Computed values

We ran DFT (PBEsol) on a neutral vacancy on the O sublattice in Hf₂CO (space group R3̄m) (28-atom cell) and found that its mean outward relaxation of the nearest neighbours around the defect is -0.013 Å and its displacement d_max of the most displaced host atom is 0.056 Å. We ran PBE+rVV10L on a F-for-O substitution (next to 2 Ta and 1 Y) in YScTa₂O₈ (space group P2) (12.5% F) and found that its calculated largest Eg near the Fermi energy is 3.037 eV and its calculated gap between the highest occupied and lowest unoccupied levels is 0.025 eV. When a neutral vacancy on the Sn sublattice in ordered Si₀.₅Sn₀.₅ (space group F4̄3m) (32-atom cell) is calculated with DFT (PBEsol) (remark: doubtful: the moment doesn't fit the electron count, so bands are partly filled on this k-mesh), the net spin magnetisation per cell is 0.538 μ_B and the maximum atom-resolved spin moment is 0.019 μ_B. When an Al-for-Mg substitution in ordered Cd₀.₇₅Mg₀.₂₅S₀.₅Se₀.₅ (space group Cmm2) (1 in 4) is calculated with DFT (r2SCAN), the lattice constant a is 8.414 Å, the unit cell dimension b is 8.461 Å, the unit cell dimension c is 5.958 Å, the average distance from the dopant site to its 4 nearest neighbors is 2.360 Å and the relative variation of the volume per atom is 0.295 %. We ran r2SCAN+D4 on a neutral interstitial Li atom in ordered InGa₀.₅Al₀.₅O₃ (space group P6̄m2) (30-atom cell, from the pure elements) and found that its ΔEf is 0.87 eV. We ran MACE-MPA-0 (machine-learned potential) on ordered Zr₀.₂Ti₀.₈N (space group Immm) and found that its bulk modulus K is 246 GPa. When a (10-10) film of NaHg2 (about 14 Å thick, with In for the outermost Hg) is calculated with BLYP, the work function is 3.42 eV. We ran DFT (PBE) on the (001) surface of rock-salt TiN (space group Fm-3m) (10.6 Å film) and found that its γ_surf is 1.23 J m⁻².